{"formula": "InGaZnO4 in a low-density amorphous state at 5.53 g/cm³", "case": "Ga atom (bonded to 4 O; 2.90 Å from the defect) at an O vacancy (charge 0; the missing O was bonded to 2 In and 1 Ga; nearest metals In at 1.5 Å, In at 2.0 Å, Ga at 2.9 Å, Ga at 3.2 Å and In at 3.2 Å)", "xc": "LAK on r2SCAN geometries", "remark": "such values missed their lab check; a learned potential made the glass", "⁷¹Ga C_Q [MHz]": 14.4}